First-principles data

formula, space group, system, theory, remark, result
anatase TiO2, I41/amd, "Y incorporated on the Ti sublattice complexed with Y incorporated on the Ti sublattice, charge -1, spin 1/2, about C1 symmetry, nucleus: Ti with 6 O at 1.84 to 2.05 Å, 2.05 Å from the atom with the most spin", r2SCAN on HSE06 geometries, -, quadrupole coupling eQVzz/h of ⁴⁷Ti 25.5 MHz; net spin on the atom (in its Voronoi cell) -0.028 electrons
tetragonal TiSrO3, -, "Au incorporated on the Ti sublattice, charge -2, spin 1/2, about C1 symmetry, nucleus: Ti with 6 O at 1.82 to 2.07 Å, 3.9 Å from the atom with the most spin", HSE06, not checked against measurements; this charge is never the stable one; some of the distortion may be the host's own, quadrupole coupling eQVzz/h of ⁴⁷Ti -23.2 MHz; field-gradient asymmetry η 0.59